compound	symmetry	functional	calculated E$_g$ [eV]
SrZr4(AsO4)6	R-3	GW (G0W0 from r²SCAN)	7.58